DFT results

Σ61 (650)[001] symmetric tilt grain boundary in fcc Rh
functional: r²SCAN
remark: not checked against measurements; a lower structure may exist; may depend on the cell's size
W$_{sep}$ (work of separation): 4.36 J m⁻²